First-principles data

Formula; Case; Method; Remark; Result
Cu(111) (clean surface); "N atom (in C6H6N; bonded to H and C, and to 2 Cu of the surface) of the adsorbed product of the step aniline → NHPh* + H* (aniline dissociates at a bond to H), at a coverage of 1.14/nm²"; r2SCAN+rVV10; the product may have lower forms; "bonded N–H distance 1.02 angstrom; bonded N–C distance 1.41 angstrom; shortest adsorbate–surface N–Cu distance 2.00 angstrom; max. N-Cu bond length (adsorbate-substrate) 2.06 angstrom; Δz above the uppermost heavy atom of the adsorbate-free surface 1.7 angstrom"
Si(100)-(2×1), with one H on each dimer atom; band of the symmetric C-H stretch of CH3 bonded to Al (2 modes per cell) at the reacting site after the step Si-H* + AlMe3 → Si-AlMe2* + CH4, 1.2 nm² cell; r2SCAN+rVV10; "not checked against measurements; this method's intensities are noisy on Si and Ge, and weak ones by twofold or more; the product may have lower forms"; surface-normal component of the infrared intensity per cell 5.5 km/mol
α-GeSe; nitrogen substitutional on selenium (N_Se); r2SCAN+rVV10; -; "unpaired electron count at charge 0 1; unpaired electron count at charge -1 0.0; on-site magnetic moment of N in the 0 charge state, integrated over the PAW sphere 0.10 Bohr magnetons"
gaseous TiF4(SMe2); name: (dimethyl sulfide)tetrafluorotitanium; ωB97M-V//ωB97X-D3(BJ); not checked against measurements; "vertical ionization potential 10.06 eV; adiabatic IE to a weakly bound cationic complex of fragments 8.85 eV; vertical electron affinity 0.56 eV; adiabatic electron affinity EA_ad 1.51 eV; anion VDE 2.33 eV"